Crystal & Symmetry & Case & Functional & Surface energy [J/m2] \\
\hline
MgCd4O5 & I4/m & (001) surface, 6.9 Å film & PBEsol & 0.7 \\